When a single Mn adatom at an A step (with a square microfacet) of Rh(111) is calculated with transition-state theory on r²SCAN+rVV10 with PBEsol's prefactor (remark: this method missed its lab check on barriers; the slab's magnetism may be an artefact; only a scale, as the barrier is under 3 kT), the intralayer hop rate per path on the terrace, 250 °C is 1.9e+11 s⁻¹ and the intralayer hop rate per path on the terrace, 400 °C is 3.2e+11 s⁻¹.